{"formula": "tetragonal Zr4FeRh", "sg": "#97", "xc": "r2SCAN", "net magnetization [T]": 0.22, "spin polarization ratio at the Fermi level [%]": -3}
{"formula": "orthorhombic AlSnO(BO3)", "sg": "#62", "xc": "r2SCAN", "mean atomic volume [A^3/atom]": 11.4}
{"formula": "tetragonal BaCoSn", "sg": "#129", "xc": "r2SCAN+rVV10", "elastic constant C11 [GPa]": 92.8, "elastic constant C12 [GPa]": 12.7, "elastic constant C13 [GPa]": 17.9, "elastic constant C33 [GPa]": 55.2, "elastic constant C44 [GPa]": 11.8, "elastic constant C66 [GPa]": 28.3}
{"formula": "monoclinic SrCuAlS3", "sg": "#11", "xc": "r2SCAN", "elastic constant C44 [GPa]": 41.4, "elastic constant C55 [GPa]": 40.5, "elastic constant C66 [GPa]": 39.6, "elastic constant C15 [GPa]": -10.1, "elastic constant C25 [GPa]": 2.3, "elastic constant C35 [GPa]": 9.3}